Calculated properties

| crystal | symmetry | system | method | remark | result |
|---|---|---|---|---|---|
| orthorhombic BeSiN2 | Pna21 | Ga substituting for Si, 1 in 16 | HSE06 | - | calculated widest DOS gap near the Fermi level EF 6.317 eV; calculated energy gap between occupied and unoccupied states 0.000 eV |
| MgGa2SnN4 | Pm | As substituting for N (next to 3 Ga and 1 Mg), 1 in 16 | PBEsol | - | calculated widest DOS gap near the Fermi level EF 0.546 eV; calculated energy gap between occupied and unoccupied states 0.546 eV |
| SbGaSe2Te | - | two-dimensional (2D) nanosheet | HSE06 | - | calculated widest DOS gap near the Fermi level EF 1.177 eV; calculated energy gap between occupied and unoccupied states 1.177 eV |
| Cu3P2O8 | R3 | - | HSE06 | not the ground state; doubtful | calculated widest DOS gap near the Fermi level EF 3.355 eV |